Calculated properties

formula  symmetry  system  method  remark  result
PrPdP  P6_3/mmc  electrons as charge carriers  HSE06  -  max. power factor/τ (T = 300 K) 1.8 ×10¹⁰ W/(m K² s); max. power factor/τ (T = 600 K) 6.5 ×10¹⁰ W/(m K² s); max. power factor/τ (T = 900 K) 11 ×10¹⁰ W/(m K² s)
HgCdTe2  Cm  electrons as charge carriers  r2SCAN + spin-orbit coupling  The undoped crystal's own electrons and holes change the coefficient by 10 μV/K or more up to 10¹⁸ per cm³ at 600 K and up to 10¹⁸ at 900 K, and the second set's often at heavier doping and lower temperature too. Those values hang on the gap, and on giving electrons and holes the same relaxation time. r2SCAN usually makes a gap too narrow. HSE06 gives these bands a gap of 0.46 eV  maximum S²σ/τ at room temperature for abs(S) ≥ 100 μV/K 0.44 ×10¹⁰ W/(m K² s); maximum S²σ/τ at 600 K for abs(S) ≥ 100 μV/K 1.6 ×10¹⁰ W/(m K² s); maximum S²σ/τ at 900 K for abs(S) ≥ 100 μV/K 3.4 ×10¹⁰ W/(m K² s)